compound  symmetry  case  method  remark  electron affinity [eV]
Ac2SrS2H4 (100) surface  #139  8.3 Å film  PBEsol  -  2.48
HfSn2SiO6  #146  free-standing 2D crystal, 4 layers  optB88-vdW  doubtful  2.42
ordered In0.5Ga0.5As  -  (110)-oriented film, about 8 Å thick, with Sb for the outermost As  HSE06  -  3.62
SrGeV2O8  C2/m  (100) surface, 12.6 Å film  r2SCAN  -  5.38
BeZn2Te3  Imm2  (100) surface, 4.2 Å film  PBEsol+D3  -  2.87
In4RbI5 (100) surface  #87  10.9 Å film  LDA  -  2.98
HfS2  Fd-3m  (001) surface, 10.2 Å film  LDA  -  5.38
AuAsTe  #29  free-standing 2D crystal, 1 layer  v2-sregTM  -  4.05